First-principles data

Task: estimate the rigid-ion Morse (force field) result for ZrSiO4 [P6_3mc] (+3% biaxial strain in the (0001) plane).
Answer: E(ε) − E(0) 18.27 meV/atom and half-trace of the in-plane stress tensor (compression negative) 4.130 GPa

Q: What does PBE give for Cr2F5 [C2/c] (spins alternating (110) planes)?
A: The net magnetization is 0.0 μ_B/atom.

Q: What does PBEsol give for GdBi2O4I [P4/mmm]?
A: The calculated energy gap is 1.3 eV.

Q: What does MACE-MPA-0 (machine-learned potential) give for ordered CdS0.5Se0.5 [R-3m]?
A: The volume is 22 Å³ per atom.

Q: What does r2SCAN give for Ru2Co [Fmmm]?
A: The electronic DOS in a window of about ±0.2 eV centered on the Fermi energy is 1.122 states/eV per atom, the mean Fermi velocity ⟨vF⟩ is 4.677 10⁵ m/s, the spin polarization around the Fermi energy is -16.64 % and the largest single-site spin moment (m_max) is 2.031 μ_B.

Q: What does rigid-ion Morse (force field) give for Sr2ZrTiO6 [I4/m] (at 2 GPa)?
A: The volume is 13 Å³ per atom.

Q: What does PBEsol give for TaNbO5 [P2_1/m] (+1.12% shear strain between [100] and [010])?
A: The average electron effective mass is 0.56 m₀.

Q: What does LAK give for Mn3Sn [P6_3/mmc] (spins alternating (0001) planes)?
A: The net magnetization is 0.0 μ_B/atom.

Task: estimate the r2SCAN result for Cr2SbTe [P-6m2] (+1.2% biaxial strain in the (0001) plane).
Answer: calculated energy gap 0.0 eV

Task: estimate the AM05 result for LiSn3O4 [Cmmm] (at 20 GPa).
Answer: electronic DOS in a window of about ±0.2 eV centered on the Fermi energy 0.256 states/eV per atom

Task: estimate the SevenNet-l3i5 (machine-learned potential) result for CoAgSn8 [C222].
Answer: bulk modulus B 47 GPa

Task: estimate the HSE06@PBE result for a 2D form of LiBr (+1.6% biaxial strain in its plane).
Answer: calculated energy gap 6.4 eV

Task: estimate the WC result for L12 Ag3Au (remark: doubtful: the pseudopotential, basis or grid may have caused an error).
Answer: softest optical mode frequency at q = 0 (negative if unstable) 115.3 cm^-1

Q: What does PBE give for AuAg8In2Sb [Amm2] (-0.8% biaxial strain in the (001) plane)?
A: The a-axis length is 4.152 Å, the unit-cell parameter b is 6.106 Å, the c-axis lattice parameter is 18.36 Å, the volumetric mass density is 10.07 g/cm³, the avg. NN distance rNN is 2.943 Å and the shortest Sb–neighbor distance in the first coordination shell is 2.982 Å.

Q: What does HSE06@PBE give for CsPbSnF5 [Fmmm]?
A: The calculated energy gap is 4.3 eV.

In the lab, GaAs (F-43m) shows a = 5.65 Å (300 K) and a density of 5.32 g/cm³ (cubic, 298 K).
Task: estimate the PBE result for cubic GaAs.
Answer: a-axis length 5.748 Å, volumetric mass density 5.059 g/cm³ and avg. NN distance rNN 2.489 Å

Measurements on SiO2 (P3221) find a formation enthalpy of -911 kJ/mol (α quartz, 298.15 K).
Task: estimate the PBEsol result for alpha-quartz SiO2 [P3_221] (remark: doubtful: it includes the strain energy of another functional's geometry).
Answer: heat of formation -2.9 eV atom⁻¹

Task: estimate the r2SCAN result for RuRhGa2 [P4/mmm] (remark: doubtful: it includes the strain energy of another functional's geometry).
Answer: heat of formation -0.6 eV atom⁻¹

Task: estimate the PBEsol result for TiNbRu2 [Fm-3m] (at 10 GPa).
Answer: mean Fermi velocity ⟨vF⟩ 3.606 10⁵ m/s

Task: estimate the PBE result for Li2TaVO6 [R3] (on the lattice of Li2TaNbO6).
Answer: avg. NN distance rNN 1.863 Å and mean bond length between the V site and its 6 nearest neighbours 1.957 Å

Q: What does PBEsol give for NaLaZn2Cd2P4 [Pm]?
A: The a-axis length is 7.019 Å, the unit-cell parameter b is 4.157 Å, the c-axis lattice parameter is 7.141 Å, the volumetric mass density is 5.111 g/cm³, the avg. NN distance rNN is 2.579 Å and the β (conventional cell) is 90.48 deg.

Task: estimate the HSE03 result for MoSeTe [P-3m1].
Answer: calculated lowest direct band-gap energy E_dir 1.421 eV

Task: estimate the PBEsol result for HfTiV2O8 [P2].
Answer: net magnetization 0.2 μ_B/atom

Q: What does PET-OMAD-S (machine-learned potential) give for ordered Sn0.5Ge0.5 [Fmmm] (remark: without LO-TO splitting)?
A: The ω_max(Γ) is 203 cm^-1.